Simulation summary

## Re(0001) at a terrace loading of 3.8 F/nm², etch step *ReF5 + *F → ReF6(g) (the Re is an adatom, and takes F from the terrace), 1.05 nm² cell
RPBE//r²SCAN+rVV10 results
remark: not checked against measurements; the product is barely a minimum
surface reaction energy before product desorption: 1.10 eV

## gas-phase dissociative electron attachment e⁻ + BCl2(OMe) → BCl2⁻ + OCH3
ωB97M-V//ωB97X-D3(BJ) results
remark: not checked against measurements
thermochemical reaction threshold ΔE(0 K): 4.43 eV

## Ru(0001)-(2×2) with 0.25 ML of O in hcp sites, N atom (bonded to 3 Si) of intact adsorbed trisilylamine, coverage 0.99 per nm²
PBEsol ΔSCF on r²SCAN+rVV10 geometries results
remark: not checked against measurements; at best metastable, as a reacted form is lower
N 1s binding energy shift relative to N bonded to 3 Si in gas-phase SiH3(NSi2H6), with the work function of the adsorbate-free surface added: -0.72 eV

## amorphous indium-gallium oxide (1:2 In:Ga), O atom (bonded to 3 Ga; 2.53 Å from the defect) at interstitial H (charge +1; as a hydroxyl; nearest metals Ga at 2.5 Å, Ga at 2.5 Å, Ga at 2.7 Å, Ga at 3.3 Å and Ga at 3.5 Å)
DFT (r2SCAN) results
remark: such values missed their lab check; a learned potential made the glass
electric quadrupole coupling constant C_Q of the O-17 nucleus: 5.89 MHz
EFG asymmetry parameter η: 0.66